According to HSE12, the (100) surface of YRh2Zn2 (P4/mbm) (18.0 Å film) has a computed bandgap of 0.00 eV. At the DFT-LDA level, the (100) facet of AlTa4Si (I422) (slab thickness = 12.4 Å) shows a computed bandgap of 0.00 eV. According to r2SCAN meta-GGA, the (010) facet of ZrTe2 (C2/m) (slab thickness = 7.7 Å) has a computed bandgap of 0.00 eV. According to MS1, scheelite NbLuO4 has a computed bandgap of 4.22 eV. At the PBEsol+DMFT level, InPd3 (Pm-3m) shows a computed bandgap of 0.00 eV. According to r2SCAN meta-GGA, Ru2HfSi2 (I4/mmm) has a computed bandgap of 0.00 eV. According to HSE06 hybrid DFT, CdMgSTe (Pmc2_1) has a computed bandgap of 2.20 eV. According to MS2, A15 V3As has a computed bandgap of 0.00 eV. When V3As (Pm-3n) is measured, the band gap is 0 eV (A15, a metal, no gap).